r2SCAN+rVV10 gives La4SnSiTe2 in P2/m a calculated band gap including spin-orbit coupling of 0.00 eV.

r²SCAN gives Mg2Ir6B in Fm-3m a calculated band gap including spin-orbit coupling of 0.00 eV.